Simulation summary

crystal & system & functional & remark & ¹³C hyperfine A-tensor eigenvalue closest to zero [MHz] & intermediate-magnitude principal value of the ¹³C hyperfine tensor [MHz] & ¹³C hyperfine tensor eigenvalue with the largest absolute value [MHz] & core-polarization correction to the ¹³C Fermi-contact hyperfine coupling [MHz] \\
\hline
zincblende SiC & B_Si-B_C complex, 3C polytype, charge -1, spin 1/2, about C3v symmetry, nucleus: C with 1 B at 1.70 Å and 3 Si at 1.89 to 1.90 Å, 2.93 Å from the atom with the most spin, mean of 3 alike & HSE06 hybrid DFT & - & 8.29 & 8.99 & 22.9 & -4.39 \\
diamond (C) & V_C-N_C complex, charge 0, spin 1/2, about Cs symmetry, nucleus: C with 4 C at 1.53 to 1.55 Å, 2.42 Å from the atom with the most spin, mean of 2 alike, the higher in isotropic coupling's size of 2 such & HSE06 hybrid DFT & may be spin-contaminated & 28.7 & 29.1 & 43.5 & -4.71 \\